Computed values

Task: estimate the DFT-PBEsol result for CoCuAl (P4/nmm, no. 129).
Answer: magnetic moment 0.4 μB per atom